OH-terminated disordered RuO2 layer on Ru(0001) at 3.8 OH/nm², modelling native ruthenium oxide, reaction hexyne → C6H10* (in which its C bonds to the surface's O; hexyne = 3-hexyne), 1.57 nm² cell / r2SCAN+rVV10 (remark: one patch of a glass that a learned potential made) / C-O distance at the transition state (a bond that the reaction forms, shorter of two): 2.05 Å / C-O distance at the transition state (a bond that the reaction forms, longer of two): 2.30 Å / TS imaginary frequency (lower bound): 231 cm⁻¹
clean TiN(100) surface, reaction C7H5O2* → C7H5O* + O* at a full inhibitor layer of benzoic acid (bound by PhCOOH → C7H5O2* + ½ H2; 5.6 per nm²), 1.78 nm² cell / r2SCAN+rVV10 / dTS(C–O) of the bond cleaved in the reaction: 1.95 angstrom / TS imaginary frequency (lower bound): 259 cm⁻¹ / ΔZPE‡: -0.08 eV
hydroxylated wurtzite ZnO(0001) (5.6 bridging OH/nm²), reaction Ru(dmbd)(CO)3 → RuC9H10O3* (in which the surface's O-H bond parts; Ru(dmbd)(CO)3 = tricarbonyl(2,3-dimethylbutadiene)ruthenium), 1.08 nm² cell / r2SCAN+rVV10 (remark: the polar slab has an unscreened field) / dTS(C–O) of the bond formed in the reaction: 1.96 angstrom / dTS(O–H) of the bond cleaved in the reaction: 0.98 angstrom / TS imaginary frequency (lower bound): 187 cm⁻¹ / ΔZPE‡ relative to the separated reactants: 0.02 eV